{"formula": "Li3BN2 (lithium boron nitride)", "sg": "No. 136", "xc": "r2SCAN", "electronic permittivity by r2SCAN": 3.64}
{"formula": "BiScO3 (bismuth scandate)", "sg": "No. 148", "xc": "r2SCAN", "electronic permittivity by r2SCAN": 4.37}
{"formula": "Cu3PSeS3", "sg": "Pmn21", "xc": "r2SCAN", "electronic permittivity by r2SCAN": 9.46}
{"formula": "Tl2Pd3Se4", "sg": "No. 69", "xc": "r2SCAN", "electronic permittivity by r2SCAN": 14.67}
{"formula": "Ca3LaH9", "sg": "No. 156", "xc": "r2SCAN", "electronic permittivity by r2SCAN": 4.28}
{"formula": "ordered Hg0.5Cd0.5SiAs2", "sg": "No. 82", "xc": "r2SCAN", "electronic permittivity by r2SCAN": 13.42}
{"formula": "orthorhombic calcium zirconate", "sg": "No. 62", "xc": "r2SCAN", "electronic permittivity by r2SCAN": 4.27}
{"formula": "Li3TaO4 (lithium orthotantalate)", "sg": "No. 217", "xc": "r2SCAN", "electronic permittivity by r2SCAN": 3.51}
{"formula": "ThCd3P2Se2", "sg": "R3m", "xc": "r2SCAN", "electronic permittivity by r2SCAN": 8.69}
{"formula": "B6O3N4", "sg": "No. 189", "xc": "r2SCAN", "electronic permittivity by r2SCAN": 2.93}
{"formula": "double perovskite barium magnesium tungstate", "sg": "No. 225", "xc": "r2SCAN", "electronic permittivity by r2SCAN": 4.22}
{"formula": "Ti2OsIr2Ge2", "sg": "No. 160", "xc": "r2SCAN", "electronic permittivity by r2SCAN": 23.24}